| crystal | symmetry | theory | result |
|---|---|---|---|
| GaRhRuSc | Pmmm, orthorhombic | DFT-r2SCAN | λ at the reflectance dip 720 nm; reflectance at the local minimum of the reflection spectrum 40 % |
| RuV2N | R3m, rhombohedral | DFT-r2SCAN | volume-specific absorption cross-section σ_abs/V of a small sphere in H₂O (400–700 nm) 7.0 μm²/μm³; volume-specific absorption cross-section σ_abs/V of a small sphere in H₂O (700–1350 nm) 2.3 μm²/μm³ |
| Ag2Ca3Ge | P-3m1, trigonal | DFT-r2SCAN | energy width ΔE of the hyperbolic window 0.00 eV; mean imaginary dielectric constant ε₂ due to interband transitions at wavelengths of 800 to 2500 nm 38 |
| Sr3Pt2Sn4 | C2/m | DFT-r2SCAN | λ at the reflectance dip 580 nm; reflectance at the local minimum of the reflection spectrum 43 % |
| HoFe6Sn6 | Immm | DFT-r2SCAN | Ho 5d partial density of states at the Fermi level per eV per Ho atom 0.58; Fe 3d partial density of states at the Fermi level per eV per Fe atom 0.49; Sn 5s partial density of states at the Fermi level per eV per Sn atom 0.034; Sn 5p partial density of states at the Fermi level per eV per Sn atom 0.16 |
| ZrRb2CsCl8 | P2/m, monoclinic | r2SCAN+rVV10 | centroid of the occupied Cl 3p PDOS (E_VBM = 0) -2.18 eV |
| Ag3PdLa4 | Pmm2, orthorhombic | DFT-r2SCAN | NN Ag–Ag separation 2.97 Å; d_NN(Pd–Ag) 2.99 Å; d_NN(La–Pd) 3.02 Å; d_NN(La–Ag) 3.14 Å |
| ZrUSr2O6 | P21/c, monoclinic | r2SCAN+U | conduction-band effective mass along b 1.6 m_0; m_e* (15° from a*) 2.3 m_0; electron m* at 15° relative to the c axis 4.1 m_0 |